amorphous phase of GeO2, one NH3 molecule, at one cell's bottleneck, in a ring of 7 Ge and 7 O atoms, centred 1.79 Å from the nearest atom of the undisturbed glass, closest contact H to O 1.69 Å by r²SCAN+rVV10 (remark: a learned potential made the glass; a lower path may be missing) => hop distance over the barrier 4.3 Å, largest net atomic displacement in the glass network on barrier crossing 1.2 Å, energy barrier for that single jump from its higher-energy side at coarser settings 1.04 eV, hopping barrier for that one jump from its deeper minimum, using coarser settings 1.23 eV